* Ac2PuN4 (space group I4/mmm): r2SCAN meta-GGA shortest Pu–N distance 2.12 Å, shortest Ac–N distance 2.55 Å
* CaIr2In9 (space group P6/mmm): r2SCAN meta-GGA shortest Ir–In distance 2.58 Å, shortest Ca–In distance 3.78 Å
* ScZn2Ge (space group P4/mmm): r2SCAN meta-GGA shortest Sc–Ge distance 2.79 Å, closest Zn–Zn contact distance 2.79 Å
* Sc3WB7 (space group Cmcm): r2SCAN meta-GGA closest B–B contact distance 1.72 Å, shortest W–B distance 2.27 Å, shortest Sc–B distance 2.48 Å
* CaTeS2Br (space group P2_1/m): r2SCAN+rVV10 shortest Te–S distance 2.42 Å, shortest Ca–S distance 2.80 Å, shortest Ca–Br distance 2.88 Å
* Cd3BeTe4 (space group I-42m): r2SCAN+rVV10 shortest Be–Te distance 2.46 Å, shortest Cd–Te distance 2.81 Å
* BaCu2V2O8 (space group I-42d): r2SCAN meta-GGA shortest V–O distance 1.67 Å, shortest Cu–O distance 1.92 Å, shortest Ba–O distance 2.75 Å
* YbOsB4 (space group Pbam): r2SCAN meta-GGA closest B–B contact distance 1.74 Å, shortest Os–B distance 2.25 Å, shortest Yb–B distance 2.60 Å
* RbTl3(SeO4)2 (space group P-3m1): r2SCAN meta-GGA shortest Se–O distance 1.64 Å, shortest Tl–O distance 2.45 Å, shortest Rb–O distance 2.80 Å
* Mg30CoHfO32 (space group P4/mmm): r2SCAN+U shortest Mg–O distance 2.01 Å, shortest Hf–O distance 2.13 Å, shortest Co–O distance 2.22 Å
* Ag(HF2)2 (space group Fddd): r2SCAN+rVV10 shortest H–F distance 1.14 Å, shortest Ag–F distance 2.11 Å
* CsK2IrO4 (space group I4/mmm): r2SCAN meta-GGA shortest Ir–O distance 1.85 Å, shortest Cs–O distance 2.84 Å, shortest K–O distance 3.00 Å